Simulation summary

Calculations on NbAl3 [Cmmm] with DFT (PBEsol) (remark: without LO-TO splitting) yield a top zone-centre optical mode of 355 cm⁻¹.